Calculated properties

Crystal & Functional & Remark & Result \\
\hline
single In atom on Se-deficient freestanding monolayer InSe, one Se atom removed from the top surface & RPBE on r²SCAN+rVV10 geometries & not checked against measurements & through-sheet diffusion barrier from above, starting at the landing site 1.83 eV; activation energy for passing through the sheet from below, starting from the landing site 1.96 eV \\
single Mn adatom on freestanding graphene with a divacancy passivated by 4 H atoms, one per edge atom & r²SCAN+rVV10 & not checked against measurements; a trap on the path costs more to leave; assumes that the spin changes freely & penetration barrier through the sheet from the landing site 0.56 eV \\